DFT results

Formula & Space group & Functional & Excess enthalpy over a mechanical mixture of Fm$\bar{3}$m Li$_2$Po and Fm$\bar{3}$m Li$_2$Te [meV/atom] \\
\hline
Li$_4$PoTe & #123 & PET-MAD-S 1.6 (machine-learned potential) & 2.076 \\